Simulation summary

Task: estimate the r2SCAN+rVV10//rev-vdW-DF2 result for the reaction Ru(PhEt)* + O* → Ru(cyclo[C(CH2CH2)CHCHCHCHCH])* + OH* on Ru(10-15) (PhEt: ethylbenzene) (remark: this method puts whole depositions too far uphill).
Answer: reaction energy E_rxn, non-interacting separate adsorbates 0.07 eV

Task: estimate the RPBE//rev-vdW-DF2 result for cyclo[CH2CH2CH2CH2CH2CH](ads) → cyclo[CH2CH2CH2CH2CHCH](ads) + H(ads) on the Si-terminated (111) surface of C54-TiSi2 (remark: not checked against measurements).
Answer: reaction energy E_rxn, non-interacting separate adsorbates 0.62 eV

Q: What does RPBE//rev-vdW-DF2 give for the elementary step HN(CH3)2* → N(CH3)2* + H* on the Ni-terminated (100) surface of δ-Ni2Si (axes b < a < c) (remark: not checked against measurements)?
A: The reaction energy E_rxn, non-interacting separate adsorbates is 0.60 eV.

Q: What does RPBE//rev-vdW-DF2 give for loss of one H atom from adsorbed AlH3Cl to the surface, forming AlH2Cl* and H*, on Al-terminated RuAl(100) (remark: this method puts whole depositions too far uphill)?
A: The reaction energy E_rxn, non-interacting separate adsorbates is 0.43 eV.

Task: estimate the HSE06-D3(BJ)//r2SCAN+rVV10 result for the reaction NH2* + BuCCH → C6H9* + NH3 (BuCCH = 1-hexyne) on a-Si3N4 slab terminated by NH2 (4.3 nm⁻²) and NH (4.3 nm⁻²) (simulation cell cross-section 1.16 nm²) (remark: not checked against measurements; its edge-sharing tetrahedra may be unusually reactive; one patch of a glass that a learned potential made; the slab has a lower form).
Answer: E(adsorbed products) − E(separated reactants) -0.41 eV, reaction energy from the separated reactants to the separated products -0.06 eV and desorption energy of the gaseous by-product 0.35 eV

Q: What does rev-vdW-DF2 give for the reaction CH3C(O)CC(CH3)O* → CH3C(C)O* + CH3CO* on Ru/Si-terminated CsCl-type RuSi(110) (remark: not checked against measurements)?
A: The reaction energy E_rxn, non-interacting separate adsorbates is 0.50 eV.

Q: What does r2SCAN+rVV10 give for the reaction Cl* + H* → HCl(g) (recombinative desorption) at neighbouring atoms of two dimers in one row (Si-Cl and Sn-H) on otherwise bare Si(001)-(2×1) (periodic surface cell, 2.36 nm²) (remark: not checked against measurements; a state with two lone dangling bonds may have a lower, spin-polarized form)?
A: The ΔE to the non-interacting products (reaction energy) is 1.93 eV, the reaction energy ΔE before by-product desorption, products adsorbed is 1.87 eV and the desorption energy of the gaseous product is 0.07 eV.

Q: What does HSE06-D3(BJ)//r2SCAN+rVV10 give for the reaction C6H11O* + H2 → C6H12O + H* at a full inhibitor layer of 3-hexyne (bound by hexyne + H* → C6H11*; 3.0 per nm²) on hydroxylated m-ZrO2(-111) surface (4.5 bridging OH/nm²) (simulation cell cross-section 1.33 nm²) (remark: r2SCAN+rVV10 missed its lab check on layers' densities and losses)?
A: The E(adsorbed products) − E(separated reactants) is 1.00 eV, the reaction energy from the separated reactants to the separated products is 2.02 eV and the desorption energy of the gaseous by-product is 1.02 eV.

Q: What does RPBE//rev-vdW-DF2 give for the reaction CH2CHCH2* + O* → CH2CHCH* + OH* on the Ir(111) surface (remark: not checked against measurements)?
A: The reaction energy E_rxn, non-interacting separate adsorbates is 0.19 eV.

Task: estimate the rev-vdW-DF2 result for the bond scission of adsorbed CHCHC(CHC)CHC that gives CCHC(CHC)CHC* and H* on nickel (111) (remark: not checked against measurements).
Answer: reaction energy E_rxn, non-interacting separate adsorbates -0.01 eV

Q: What does optB88-vdW//r2SCAN+rVV10 give for the reaction Hf(NMe2)4 → HfC8H24N4(H)* (in which the surface's O-H bond parts, with what it took from the surface in brackets; Hf(NMe2)4 = tetrakis(dimethylamido)hafnium) at a full inhibitor layer of butylamine (bound by BuNH2 + OH* → C4H10N* + H2O; 4.2 per nm²) on OH-terminated amorphous HfO2 (6.7 OH nm⁻²) (simulation cell cross-section 1.19 nm²) (remark: not checked against measurements; a product has no bond to the surface, and might desorb; one patch of a glass that a learned potential made)?
A: The E(adsorbed products) − E(separated reactants) is -0.09 eV.

Task: estimate the rev-vdW-DF2 result for the elementary step SiF3N(CH3)2* → N(CH3)2* + SiF3* on CoSi(100) with mixed Co/Si termination (remark: not checked against measurements).
Answer: reaction energy E_rxn, non-interacting separate adsorbates -0.66 eV

Task: estimate the r2SCAN on r2SCAN+rVV10 geometries result for the reaction Si-O + NH3 → Si-NH2 + H-O of one molecule with one Si-O bond in Si2N2O with an amorphous structure (a single 1.63 Å bond, picked for its low TS energy, between the attacked Si (bound to 3 O, 1 N) and the leaving O (bound to 2 Si, bond angle 122°)) (remark: the same calculation in r2SCAN+rVV10 missed its lab check on reaction energies; a learned potential made the glass; the attacked bond doesn't fully break).
Answer: ΔE_rxn (vs. free molecule + empty glass, negative = favourable) 0.33 eV

Task: estimate the rev-vdW-DF2//r2SCAN+rVV10 result for the reaction [C5H7O2]* + Mo(cht)(CO)3 → [C5H7O2]Mo(cht)(CO)2* + CO (Mo(cht)(CO)3 = tricarbonyl(cycloheptatriene)molybdenum) at a full inhibitor layer of acetylacetone (enol) (bound by Hacac → C5H7O2* + ½ H2; 3.3 per nm²) on pristine Mo(110) (simulation cell cross-section 1.54 nm²) (remark: not checked against measurements).
Answer: E(adsorbed products) − E(separated reactants) 1.57 eV and reaction energy from the separated reactants to the separated products 1.58 eV

Q: What does RPBE//rev-vdW-DF2 give for the reaction SiHCH3* → CH3* + SiH* on Si-terminated NiSi2(111) (remark: not checked against measurements)?
A: The reaction energy E_rxn, non-interacting separate adsorbates is -0.20 eV.

Task: estimate the optB88-vdW//rev-vdW-DF2 result for the reaction Ir(PF3)2* → Ir(PF3)* + PF3* on Si-terminated IrSi(011) (axes b < a < c) (remark: this method puts whole depositions too far uphill).
Answer: reaction energy E_rxn, non-interacting separate adsorbates 0.53 eV

Task: estimate the HSE06-D3(BJ)//r2SCAN+rVV10 result for the etch step NF3(g) → F (on 2 Mo) + NF2 (near the surface, with no covalent bond to it) (NF3 breaking its N-F bond) on monolayer MoS2, with one top S in 16 missing (supercell cross-section 1.40 nm²) (remark: not checked against measurements; the path was followed in a higher electronic state).
Answer: product energy relative to the separated reactants -1.97 eV

Task: estimate the HSE06-D3(BJ)//r2SCAN+rVV10 with a CCSD(T) cluster correction result for the reaction SiH2Cl* + H* → SiH2* + HCl(g) (elimination from an adsorbed fragment; the group's Cl leaves with the other site's H) at two bonded surface atoms (Ge-SiH2Cl and Ge-H) on otherwise H-passivated Si(110) surface (periodic surface cell, 1.25 nm²) (remark: not checked against measurements; the path's product lies well above the lowest).
Answer: ΔE to the non-interacting products (reaction energy) 3.08 eV

Q: What does optB88-vdW//rev-vdW-DF2 give for the formation of Mo* and cyclo[CCHCHCHCH]* from Mo(cyclo[CCHCHCHCH])* on the Mo3Si(110) surface terminated by Si atoms (remark: this method puts whole depositions too far uphill)?
A: The reaction energy E_rxn, non-interacting separate adsorbates is 1.55 eV.

Task: estimate the rev-vdW-DF2 result for the reaction Ti(N(CH3)2)2(NH2)Cl2* → Ti(N(CH3)2)2(NH2)Cl* + Cl* on N/Ti-terminated TiN(100) (remark: this method puts whole depositions too far uphill).
Answer: reaction energy E_rxn, non-interacting separate adsorbates -0.11 eV

Task: estimate the r2SCAN+rVV10//rev-vdW-DF2 result for the reaction C2H5* + O* → CH3CH* + OH* on Rh(211) (remark: not checked against measurements; the slab's lower magnetic state isn't used).
Answer: reaction energy E_rxn, non-interacting separate adsorbates -0.36 eV

Q: What does RPBE//r2SCAN+rVV10 give for the reaction P (adatom) + Si (top layer) → P (top layer) + Si (adatom) (an adatom's exchange into the top layer) on bare Si(001)-2×1 surface (periodic surface cell, 2.36 nm²) (remark: not checked against measurements; a bare dimer is flat rather than buckled in some state)?
A: The E_rxn to the product, at the best site located is -0.31 eV.

Task: estimate the ωB97M-V//r2SCAN+rVV10 result for the reaction O-H* + AsH3 → O-AsH2* + H2 on methylated amorphous SiO2 with 2.8 Si-CH3/nm² and 1.4 OH/nm² (model of SiOCH) (simulation cell cross-section 1.45 nm²) (remark: not checked against measurements; one patch of a glass that a learned potential made; the slab may have a lower form).
Answer: E(adsorbed products) − E(separated reactants) 0.22 eV, reaction energy from the separated reactants to the separated products 0.29 eV and desorption energy of the gaseous by-product 0.06 eV

Q: What does r2SCAN+rVV10//rev-vdW-DF2 give for the reaction SiH2I2* → SiH2I* + I* on Si-terminated tetragonal MoSi2(112) precovered with 12.1 O per nm² (1.24 nm² cell) (remark: not checked against measurements; the surface itself rearranges; the layer has a lower arrangement that the search missed; may include a further rebuilding of the surface)?
A: The reaction energy E_rxn, non-interacting separate adsorbates is -0.16 eV.

Q: What does RPBE//r2SCAN+rVV10 give for the reaction FC6H4NH2 → C6H5FN* + H* (by N-H scission) on pristine W(110) (simulation cell cross-section 1.13 nm²) (remark: not checked against measurements)?
A: The E(adsorbed products) − E(separated reactants) is -1.37 eV.

Task: estimate the RPBE//rev-vdW-DF2 result for SiIOC(CH3)(CHC(CH3)(O))* → SiOC(CH3)(CHC(CH3)(O))* + I* on Ni/Si-terminated NiSi(111) (remark: not checked against measurements; the surface itself rearranges).
Answer: reaction energy E_rxn, non-interacting separate adsorbates -0.78 eV

Task: estimate the r2SCAN+rVV10//rev-vdW-DF2 result for the reaction Hf(N(CH3)2)(NH2)* + H* → Hf(NH2)* + HN(CH3)2* on Hf/N-terminated HfN(100) (remark: this method puts whole depositions too far uphill; the program warned about an electronic state).
Answer: reaction energy E_rxn, non-interacting separate adsorbates 1.96 eV

Q: What does rev-vdW-DF2 give for AlClI2* → AlClI* + I* on Al/Ir-terminated IrAl(110) (remark: this method puts whole depositions too far uphill)?
A: The reaction energy E_rxn, non-interacting separate adsorbates is -0.03 eV.

Task: estimate the HSE06-D3(BJ)//r2SCAN+rVV10 result for the reaction O-H* + HfCp(OMe)3 → O-Hf(C5H5)(OMe)2* + MeOH (HfCp(OMe)3 = (cyclopentadienyl)trimethoxohafnium) on OH-terminated amorphous TiO2 (4.1 OH nm⁻²) (simulation cell cross-section 1.46 nm²) (remark: not checked against measurements; one patch of a glass that a learned potential made).
Answer: E(adsorbed products) − E(separated reactants) -2.39 eV, reaction energy from the separated reactants to the separated products -1.21 eV and desorption energy of the gaseous by-product 1.19 eV

Q: What does PBE0-D3(BJ) on r2SCAN+rVV10 geometries give for the reaction Si-O + H2O → Si-OH + H-O of one molecule with one Si-O bond in amorphous silicon oxycarbide with 9% C and no H (modelled as Si42C10O64) (at one 1.67 Å bond picked for a low transition state, with the attacked Si bonded to 4 O, and the leaving O to 2 Si at an angle of 133° to the bond) (remark: the same calculation in r2SCAN+rVV10 missed its lab check on reaction energies; the glass is a bond-switching model)?
A: The ΔE_rxn (vs. free molecule + empty glass, negative = favourable) is -1.70 eV.

Q: What does r2SCAN+rVV10 give for the reaction Ga (second layer) + Si (top layer) → Ga (top layer) + Si (second layer) (direct exchange between the top two layers; the two bonded atoms swap places directly, with no adatom or vacancy to help) on 2×1-reconstructed clean Si(001) surface at −3.0% biaxial in-plane strain (periodic surface cell, 2.22 nm²) (remark: not checked against measurements)?
A: The reaction energy, E(products) − E(reactants) is -0.56 eV and the E_rxn to the product, at the best site located is -0.68 eV.

Task: estimate the rev-vdW-DF2 result for the reaction Al(EtCp)Cl2* → AlCl2* + (EtCp)* on Al/Co-terminated CoAl(110) (remark: this method puts whole depositions too far uphill).
Answer: reaction energy E_rxn, non-interacting separate adsorbates 0.31 eV